Computed values

r2SCAN meta-GGA gives the (101) face of Fe₂RuGe₇ (space group I4/mmm, #139) a work function Φ of 4.38 eV.